DFT results

r2SCAN on HSE06 geometries gives B at the Ga position paired with the F interstitial (B(Ga)–F(i)) in wurtzite GaN (charge 0, spin 1/2, about Cs symmetry, nucleus: N with 3 Ga at 1.90 to 1.92 Å and 1 F at 2.00 Å, with the most spin) a quadrupolar coupling constant C_Q for nitrogen-14 of 3.84 MHz and a spin density integrated over the atom's Voronoi cell of 0.819 electrons. HSE06 hybrid DFT predicts that In on Si's site next to S on Si's site in diamond cubic Si [Fd-3m] (charge 0, spin 1/2, about C3v symmetry, nucleus: Si with 4 Si at 2.36 to 2.37 Å, 5.87 Å from the atom with the most spin, mean of 6 alike) (remark: probably depends on the cell's size; the isotropic part lacks core polarization) has a ²⁹Si HFC A_xx (principal value of smallest magnitude) of -18.8 MHz, a ²⁹Si A-tensor principal component of second-largest magnitude of -19.1 MHz and a largest-magnitude principal value of the ²⁹Si hyperfine tensor of -20.6 MHz. r2SCAN+rVV10 with HSE06 band edges predicts that In at the Cd position (In(Cd)) in sphalerite-type CdTe (using elemental reference phases for the atomic chemical potentials) (remark: not checked against measurements) has a formation energy for E_F in the middle of the band gap of 0.11 eV and a thermodynamically stable charge state at E_F = E_VBM + E_g/2 of 1 e. B3LYP-D4/C-PCM predicts that the third transition state in the aqueous cleavage of the Si-H bond of SiF3-H by water (helped by NH3) (3 further explicit waters, etchant at 1 mol/L, associative path; at this point: Si-H breaks and 3 H transfers) has a Si-H bond distance (bond to the leaving group) of 1.642 Å and an abs(ν_imag) of 781 1/cm. PBEsol on HSE06 geometries predicts that Sr on Hf's site next to Sr on Hf's site in HfO2 [Pca21] (charge -1, spin 1/2, about C1 symmetry, nucleus: Hf with 7 O at 2.02 to 2.29 Å, 3.99 Å from the atom with the most spin) (remark: the electron may be partly the host's own) has a spin density integrated over the atom's Voronoi cell of 0.012 electrons. DFT-LDA gives TiO2 (anatase, 12 f.u.) with Ti partially replaced by 2 Zn and 4 Sb (lowest arrangement found, stress-free, space group Cc, the ideal anatase cell's axes a ≤ b, single domain at 0 K and fixed strain) (remark: the same calculation in r2SCAN+rVV10 missed its lab check) an average static dielectric constant of 21.2, a static dielectric constant ε_0 in the a direction of 19.6, a static permittivity ε_b of 28.9 and a static dielectric constant along c of 15.1. PBEsol on HSE06 geometries gives Ga at the Zr position paired with N at the O position (Ga(Zr)–N(O)) in monoclinic ZrO2 (charge +3, spin 1/2, on the O site with 3 Zr at a mean 2.09 Å, about C1 symmetry, nucleus: Zr with 7 O at 2.03 to 2.43 Å, 3.44 Å from the atom with the most spin) (remark: the isotropic part is numerically unsure by about 3 MHz; the isotropic part lacks core polarization) an isotropic ⁹¹Zr HFCC of -4.64 MHz. HSE06 hybrid DFT predicts that an O vacancy with 2 N in place of 2 O beside it near the interface of amorphous HfO2 on amorphous SiO2 (1.2 Å into the amorphous HfO2 from interface 1) (remark: one site in one model; a metastable level; a nearby site is lower; a lower state of another sort isn't counted; this method missed its lab check) has a (+1/0) charge transition level above the VBM of amorphous HfO2 of 1.61 eV. PBEsol ΔSCF on r2SCAN+rVV10 geometries predicts that a surface In atom (bonded to 3 P, and to I of the adsorbate; 0.2 Å below the adsorbate-free surface's top heavy atom; one of 2 alike) beside reacted SiH2I2 (split into H2ISi (on In and P) and I (on In)) on pristine InP(110) (adsorbate coverage of 0.68 per nm²) (remark: its lab check passed, but had no case like this; its calibration, in a metal, may not carry over; other products may be lower) has an In 3d5/2 core ionization energy (relative to the vacuum level of the surface with no adsorbate, calibrated using one experimental peak) of 449.25 eV. r2SCAN meta-GGA predicts that Ca on Y's site next to N on O's site in cubic Y2O3 [Ia-3] (charge +1, C1 symmetry) has a N-O bond distance at the defect site of 1.401 Å and a net μ_spin of 1 Bohr magnetons. r2SCAN meta-GGA predicts that a Zn atom (bonded to 3 O; to 4 O without the defect; 1.77 Å from the defect) at an O vacancy with one H 3.5 Å away (charge -1; as H on metal; the missing O was bonded to 2 In and 1 Zn; the metals nearest to the vacant site are In at 1.6 Å, Zn at 1.7 Å, Zn at 1.8 Å, In at 3.6 Å and Zn at 4.0 Å) in amorphous indium gallium zinc oxide with an atomic ratio of In:Ga:Zn = 2:1:2 (remark: not checked against measurements; a learned potential made the glass; metals trap two of the electrons, and in HSE06 such forms are almost never as stable as charge +1; without the cell's charged background, about 0.2 eV higher per unit of positive charge; with the core hole its sign may differ) has a Zn 1s BE shift (initial state only) vs. mean Zn BE of the defect-free film of 1.21 eV and an initial-state Zn 1s core-level binding energy shift relative to the same atom in the defect-free structure of 1.05 eV. r2SCAN meta-GGA predicts that (111) cleavage through a layer of interstitial H in Rh [No. 225] (H areal density 8.0 nm⁻², i.e. 1 per 2 in-plane primitive cells, uncharged cell, interlayer spacing 2.19 Å at the cut) (remark: not checked against measurements) has a change in rigid work of separation per H atom relative to the pure crystal of -0.69 eV, a maximum traction under rigid separation of 29.0 GPa and a relative change in cohesive strength (peak traction) vs. the pure crystal of -15.9 %. collision-limit rate theory on ωB97M-V//ωB97X-D3(BJ) predicts that the gas-phase ligand-exchange reaction HfH2I2 + AlH3 → HfH3I + AlH2I (remark: not checked against measurements; no saddle was found, and the real rate may be far lower; the pair may be trapped as a complex) has a log10 of an upper bound on the fraction of collisions that lead to reaction at 100 °C in the high-pressure limit of -6.2, a log10 of an upper bound on the fraction of collisions that lead to reaction at 200 °C in the high-pressure limit of -4.8, a log10 of an upper bound on the fraction of collisions that lead to reaction at 300 °C in the high-pressure limit of -3.8 and a log10 of an upper bound on the fraction of collisions that lead to reaction at 400 °C in the high-pressure limit of -3.1. DFT-LDA predicts that (Ca, W) co-doped monoclinic Hf0.5Zr0.5O2 (P21/c) with 3.12% Ca and 3.12% W on the cation sites (stress-free, Hf15Zr15CaWO64 SQS supercell, one configuration) (remark: not checked against measurements) has a smallest pseudocubic lattice constant of 5.070 Å, an intermediate pseudocubic lattice parameter of 5.164 Å and a longest cell edge in the pseudocubic setting of 5.220 Å. r2SCAN+rVV10//rev-vdW-DF2 predicts that the reaction SiH2I2* → SiH2I* + I* on Si-terminated CoSi2(111) precovered with 4.0 (Cp) per nm² (1.49 nm² cell) (remark: the same calculation in rev-vdW-DF2 missed its lab check on clean surfaces' barriers; the layer rearranges into a higher form than its reference, and a lower one may exist; the layer has a lower arrangement that the search missed; a lower path may have been missed; no saddle, and the path may rise further) has a maximum energy along the proposed path relative to the separately adsorbed products of 1.49 eV. r2SCAN+rVV10 gives the reaction OMe* + H* → MeOH (ligand's removal by adsorbed hydrogen; following MeOH → OMe* + H*) on bare Pt(111) (1.07 nm² cell) (remark: not checked against measurements; its electronic state is in doubt) a ΔE_rxn (separated products) of 0.18 eV, an energy of reaction to the adsorbed products (desorption not included) of -0.52 eV and a product desorption energy of 0.70 eV.